- adsorbed CH2CCCCH2 on the Ru/Si-terminated (110) surface of CsCl-type RuSi: rev-vdW-DF2 (remark: this method missed its lab check on binding energies) ΔG_ads (harmonic approximation, 200 °C, 10 Pa) -1.00 eV, ΔG_ads (harmonic approximation, 300 °C, 10 Pa) -0.69 eV, ΔG_ads (harmonic approximation, 400 °C, 10 Pa) -0.38 eV
- pristine TiN(100), reaction PhNMe2 → C8H10N* + H* (by C-H scission, on the surface's metal atoms; PhNMe2 = N,N-dimethylaniline), supercell area of 1.16 nm²: optB88-vdW//r2SCAN+rVV10 (remark: not checked against measurements) annealed-surface reaction energy, separated reactants to adsorbed products -0.41 eV
- reaction HI* + Br* → HBr* + I* on Mo(110) precovered with 6.2 I per nm², A = 1.12 nm²: RPBE//rev-vdW-DF2 (remark: not checked against measurements) reaction energy for separately adsorbed reactants and products -0.08 eV
- InGaZnO4 (amorphous, low density, 5.53 g/cm³), O atom (bonded to 1 In and 2 Zn; 3.51 Å from the defect) at interstitial H (charge -1; as a hydroxyl; nearest metals Zn at 2.5 Å, Zn at 2.5 Å, Zn at 2.7 Å, Zn at 3.2 Å and Zn at 3.6 Å): r2SCAN meta-GGA (remark: such values missed their lab check; a learned potential made the glass; it may ionize in a larger cell; metals trap two of the electrons, and in HSE06 such forms are almost never as stable as charge +1; includes a lasting rearrangement of the glass) oxygen-17 quadrupolar coupling C_Q 4.41 MHz, EFG asymmetry parameter η 0.69
- the reaction Al(CH3CH(CH2)CH3)(Cp)* → Al(Cp)* + CH3CH(CH2)CH3* on Al-terminated γ-TiAl(110): harmonic transition-state theory on rev-vdW-DF2 (remark: this method missed its lab check on barriers; no saddle, as the path falls straight to the products) log10 of the forward rate constant in s⁻¹ at 200 °C 12.0, log10 of the forward rate constant in s⁻¹ at 300 °C 12.1, log10 of the forward rate constant in s⁻¹ at 400 °C 12.1, log10 of the reverse reaction rate per site in s⁻¹ at unit coverages and 300 °C 11.4
- hydroxylated α-Al2O3(0001), with 15.3 bridging OH per nm², Cl atom (in ClH2Si; bonded to Si; accepting an H bond from O) of the adsorbed product of the step O-H* + SiH2Cl2 → O-SiH2Cl* + HCl, coverage 0.73 per nm²: r2SCAN on r2SCAN+rVV10 geometries (remark: the product may have lower forms) Bader charge on Cl in the ground state -0.78 e, net Bader charge of the core-ionized chlorine atom, core-hole charge included 0.02 e, screening electrons gained by the adsorbate with the core hole (Bader count, which overstates charge transfer) 0.14
- diffusion of subsurface O toward the Al-terminated Al3Ta(110) surface, 10.0 O/nm² adlayer (7/cell), weakest-bound atom, 2.15–5 Å deep → subsurface ≤ 2.15 Å deep, most stable site of each range, rest on the surface: r2SCAN+rVV10 + harmonic transition-state theory on rescaled rev-vdW-DF2 geometries and vibrations (remark: not checked against measurements) log₁₀(k/s⁻¹) at 200 °C 10.3, log₁₀(k/s⁻¹) at 300 °C 10.7, log₁₀(k/s⁻¹) at 400 °C 11.0
- low-k organosilicate glass (SiCOH) with a 1:1 CH3:Si ratio (Si22C22O33H66 supercell), reaction Si-CH3 + HF → Si-F + CH4 of one molecule with one Si-CH3 bond, for one 1.85 Å Si–C bond selected for low product energy, attacked Si coordinated by 3 O and 1 C, leaving C by 3 H and 1 Si, at 110°, 110° and 113° to the breaking bond: r2SCAN+rVV10 (remark: this method missed its lab check on reaction energies; the glass is a bond-switching model) energy of reaction (referenced to the free gas and pristine glass, with the byproduct desorbed to the gas phase, negative when favorable) -1.73 eV
- gas-phase reaction NH3 + Si(CH3)(OSiH3)3 → CH4 + Si(NH2)(OSiH3)3, second reactant: a molecular model of a methyl; surface modeled: a low-k organosilicate: r2SCAN-D4//ωB97X-D3(BJ) (remark: not checked against measurements) 298 K reaction enthalpy -64.3 kJ/mol
- gas-phase reaction YF2 → YF + F: a collision-limit estimate on CCSD(T)//PBE0-D3(BJ) (remark: not checked against measurements) log10 of the upper limit to the high-pressure-limit rate constant (s⁻¹) at 200 °C -50.2, log10 of the upper limit to the high-pressure-limit rate constant (s⁻¹) at 300 °C -38.8, log10 of the upper limit to the high-pressure-limit rate constant (s⁻¹) at 400 °C -30.7
- interstitial H near the Si(110)/SiO2 interface, 7.7 Å into the Si from interface 1, bonded to 2 Si at charge +1, bonded to 1 Si at charge -1, Fermi level at the VBM of Si, against H2 molecules: r2SCAN meta-GGA (remark: one site in one model; not checked against measurements) E_f (q = +1) 1.06 eV, E_f (q = 0) 1.72 eV, E_f (q = -1) 2.20 eV
- amorphous SiO2 with 4.1 OH/nm², reaction [C5H9O2]* + MoCl5 → Cl* + [C5H9O2]MoCl4 at a full inhibitor layer of pivalic acid (bound by tBuCOOH + OH* → C5H9O2* + H2O; 2.8 per nm²), 1.45 nm² supercell, gas pressure 10 Pa: transition-state theory on rev-vdW-DF2//r2SCAN+rVV10 (remark: not checked against measurements; an unconfirmed saddle; one patch of a glass that a learned potential made; the slab has a lower form; with estimated vibrations) Arrhenius activation energy Ea with the adsorbed state as initial state, T = 400 °C 0.99 eV, lg(k/s⁻¹) for the reaction starting from the adsorbed state, 400 °C 5.8, log10(k_−1/s⁻¹) for the reverse step at 400 °C 5.9, log10 of the probability of reaction per gas-surface collision at 400 °C -6.5
- Cu [Fm-3m], tensile axis ∥ [110], all other σij = 0: r2SCAN meta-GGA effective elastic modulus of the slowest sound wave at tensile strain ε = 6.2% 8.1 GPa
- Ga dangling bond backed by two As atoms and one O atom near the Al2O3 interface with the cation-terminated (001) face of In0.5Ga0.5As, 0.5 Å into the In0.5Ga0.5As from interface 1, the upper cation-terminated (001) face of In0.5Ga0.5As against Al2O3, total charge +1, reaction: Ga-H + H in a bond of the channel → bare Ga + H2: HSE06 + transition-state theory with a kT/h prefactor (remark: one path at one site in one model; the bonds that change differ from those named; the reactants have a lower arrangement; not checked against measurements) log10 of the ZPE-corrected forward rate constant in s⁻¹ at 125 °C 3.4, log10 of the ZPE-corrected forward rate constant in s⁻¹ at 400 °C 7.5
- the aqueous cleavage of the Zn-O bond of Zn(OH)(H2O)2-OGa(OH)2(H2O) (a cluster model of an oxide of In, Ga, Zn or Sn, such as IGZO or ITO) by oxalic acid, 3 further explicit waters, etchant at 1 mol/L, an alternative to the lowest path found, a path on which the metal first binds the new group: r2SCAN-D4/SMD//B3LYP-D4 (remark: this method missed its lab check; rough, as a constrained structure stands in for a saddle; the metal has fewer neighbors than in many solids, so may react far more easily than its film; the metal may hold too few waters; ωB97M-V's barriers on metals are below measured ones; forms with a further bridge, which can be much lower, were left out) ΔG‡ at 25 °C (maximum rise in G from the reactants or any prior minimum) 26.9 kJ/mol
- isolated neutral Br–Hg atom pair, zero of energy at infinitely separated atoms, lowest electronic state obtained: scalar-relativistic ωB97M-V (remark: not checked against measurements) potential energy of interaction with the atoms 0.35 Å apart 9578.8 eV, potential energy of interaction with the atoms 0.4 Å apart 6612.9 eV, potential energy of interaction with the atoms 0.45 Å apart 4666.3 eV, potential energy of interaction with the atoms 0.5 Å apart 3320.7 eV, potential energy of interaction with the atoms 0.6 Å apart 1772.0 eV, potential energy of interaction with the atoms 0.7 Å apart 1025.9 eV